When Mg3 Na2 P2 S1 in No. 123 (-1.6% biaxial strain in the (001) plane) is calculated with PBEsol, the density of states within about 0.2 eV of the Fermi energy is 0.188 states/eV per atom, the E_strained − E_unstrained is 4.166 meV per atom and the mean biaxial stress (tension positive) is -2.141 GPa.